Computed values

1. P-doped 2H-WSe2 (P63/mmc) with 2.08% of Se sites substituted (6.7×10²⁰ cm⁻³), ordered uncharged dopants in a bulk layered crystal, r2SCAN+rVV10-optimized lattice of the undoped material, spin-orbit effects ignored: LAK on r²SCAN+rVV10 geometries (remark: the same calculation in HSE06 missed its lab check; the sampled k-points may miss some valleys) hole optical effective mass 0.871 m0, unscreened plasma frequency 1.03 eV